Calculated properties

| compound | space group | case | functional | remark | hole mass (harmonic mean over directions) [m_e] |
|---|---|---|---|---|---|
| BaSrScSbO6 | R3 | on the lattice of BaSrScBiO6 | LAK | doubtful | 1.429 |